Computed values

W on Ga's site in zinc-blende GaAs (F-43m) (charge 0, spin 1/2, about D2d symmetry, nucleus: As with 4 Ga at 2.45 to 2.46 Å, 4.7 Å from the atom with the most spin, mean of 4 alike) was studied in HSE06 (remark: the ground state is unsure; the isotropic part lacks core polarization; in a test radical the isotropic part was over 25% off the all-electron value), where its ⁷⁵As isotropic hyperfine coupling constant a_iso equals 4.75 MHz and its ⁷⁵As anisotropic HFCC (A∥ − A_iso)/2 equals 0.50 MHz.